Within rVV10, W on the Ta site in tetragonal TaRuPt2 (P4/mmm) (1 in 8) is found to have a density of states within about 0.4 eV of the Fermi level of 0.544 states/eV per atom.
Within DFT (PBEsol), orthorhombic Zr2MoGe6 (C222) is found to have a density of states within about 0.2 eV of the Fermi level of 0.278 states/eV per atom, a shear modulus (Hill average) of 103.5 GPa, a Young's modulus (Hill average) of 249.0 GPa, a Poisson's ratio (Hill average) of 0.203, a longitudinal speed of sound in a polycrystal of 5.917 km/s and a transverse speed of sound in a polycrystal of 3.612 km/s.